First-principles data

| Crystal | Space group | System | Method | Remark | Result |
|---|---|---|---|---|---|
| Ba2PtSn3 | Fmmm, orthorhombic | - | r2SCAN meta-GGA | - | field gradient Vzz (Pt) 21.9 ×10²¹ V/m²; field gradient's asymmetry (Pt) 0.04 |
| Sc2FeGa3 | P6_3/mmc, hexagonal | - | r2SCAN + SOC | - | magnetic anisotropy energy 0.099 meV per magnetic atom |
| amorphous WO3 | - | interstitial H, mean over sites, Fermi level at the valence band's top, against H2 molecules | r2SCAN meta-GGA | the same calculation in HSE06 failed its lab check; a learned potential made the glass | formation energy (charge +1) -3.01 eV; formation energy (charge 0) -0.40 eV; formation energy (charge -1) 2.29 eV |
| Ba2Ag3In5 | P-4m2, tetragonal | - | r2SCAN meta-GGA | - | universal anisotropy index 0.14 |
| Ba2Ag2HfSe5 | C2/m, monoclinic | hole transport | HSE06 + SOC | - | highest power factor over relaxation time (300 K) 2.9 ×10¹⁰ W/(m K² s) |
| CaVNiP2 | I-4m2, tetragonal | - | r2SCAN + SOC | - | magnetic anisotropy constant -0.012 MJ/m³; magnetic anisotropy energy -0.0063 meV per magnetic atom |
| sphene (CaTiSiO5) | C2/c, monoclinic | Fe atom occupying a Ti lattice site (Fe_Ti) | r2SCAN with HSE06 band edges | further charges may be stable | emission width at 300 K (hole capture at charge -1) 0.71 eV |
| Ni3PdN | Cmmm | - | r2SCAN + SOC | - | magnetic anisotropy constant 0.66 MJ/m³; magnetic anisotropy energy 0.074 meV per magnetic atom; magnetic anisotropy field 8.2 T; magnetic hardness parameter 4.51; bound on the energy product 8 kJ/m³ |
| ZnAu2F12 | C2/c, monoclinic | - | r2SCAN meta-GGA | - | quadrupole coupling size (Au) 38.4 MHz; highest NQR line (Au) 19.5 MHz |
| Ca2PdAuAs2 | P-6m2 | - | r2SCAN meta-GGA | - | field gradient Vzz (Au) 36.3 ×10²¹ V/m²; field gradient's asymmetry (Au) 0.00; quadrupole coupling size (Au) 480 MHz; highest NQR line (Au) 240 MHz |
| Mg2CdZn2Se5 | Imm2, orthorhombic | - | r2SCAN+rVV10 | - | rms displacement along one axis at 0 K (Mg) 0.060 Å; rms displacement along one axis at 0 K (Cd) 0.046 Å; rms displacement along one axis at 0 K (Zn) 0.050 Å; rms displacement along one axis at 0 K (Se) 0.045 Å |
| YAu11In | C2/m | - | r2SCAN meta-GGA | - | field gradient's asymmetry (Y) 0.11 |